[PBEsol] BiSb3TeSe5, sheet: E_vac − E_CBM = 4.9 eV
[PET-OMat-S (machine-learned potential)] beta-tin nitride, (0001) surface plane, 6.9 Å film: surface energy γ = 1.3 J m-2
[r2SCAN] zirconium nitride (ZrN), film, in (10-10) orientation,, about 8 Å thick, with Mo for the outermost Zr (remark: doubtful): workfunction = 3.7 eV
[r2SCAN+rVV10] boron nitride (BN) in #187, free-standing 2D crystal, 2 layers (remark: doubtful): E_vac − E_CBM = 1.0 eV [observed: BN (cubic, F-43m): electron affinity -0.3 eV]